Formula  Space group  System  Method  Remark  Result
L12 TiPd3  Pm-3m  crystal structure from r2SCAN  HSE06 + Boltzmann transport with a constant relaxation time  the same calculation in r2SCAN missed its lab check on Hall coefficients for a constant mean free path; the mean Hall coefficient's sign depends on the scattering that is assumed  low-field ordinary Hall constant at 295 K (positive if hole-like) 14.4 ×10⁻¹⁰ m³/C
trigonal intermetallic Ba7Al13  P-3m1  crystal structure from r2SCAN  r2SCAN + Boltzmann transport with a constant mean free path  this method missed its lab check; a component's sign depends on the scattering that is assumed; so anisotropic that a polycrystal's value can lie far from the mean  295 K ordinary Hall coeff. (low field, B along a, − for electrons, + for holes) 8.56 ×10⁻¹⁰ m³/C; low-field ordinary RH (295 K, H ∥ c) 1.70 ×10⁻¹⁰ m³/C; direction-averaged ordinary low-field Hall coefficient RH at 295 K (negative for electrons) 6.28 ×10⁻¹⁰ m³/C
orthorhombic platinum antimonide Pt3Sb2  Ibam  at the r2SCAN equilibrium geometry, lattice constants ordered c < a < b  r2SCAN + Boltzmann transport with a constant relaxation time  this method missed its lab check on Hall coefficients for a constant mean free path; the mean Hall coefficient's sign depends on the scattering that is assumed  295 K ordinary Hall coeff. (low field, B along a, − for electrons, + for holes) 3.02 ×10⁻¹⁰ m³/C; 295 K ordinary Hall coeff. (low field, B along b, − for electrons, + for holes) 1.91 ×10⁻¹⁰ m³/C; low-field ordinary RH (295 K, H ∥ c) 0.928 ×10⁻¹⁰ m³/C; direction-averaged ordinary low-field Hall coefficient RH at 295 K (negative for electrons) 1.95 ×10⁻¹⁰ m³/C
YCuIn  P-62m  r2SCAN structure  PBEsol + Boltzmann transport with a constant relaxation time  the same calculation in r2SCAN missed its lab check on Hall coefficients for a constant mean free path; so anisotropic that a polycrystal's value can lie far from the mean  295 K ordinary Hall coeff. (low field, B along a, − for electrons, + for holes) 2.31 ×10⁻¹⁰ m³/C; low-field ordinary RH (295 K, H ∥ c) 20.3 ×10⁻¹⁰ m³/C; direction-averaged ordinary low-field Hall coefficient RH at 295 K (negative for electrons) 8.31 ×10⁻¹⁰ m³/C